HSE06 hybrid DFT predicts that SrLa₂SnO₆ (R3) (remark: doubtful) has a harmonic mean of the directional hole effective masses of 1.673 m_0.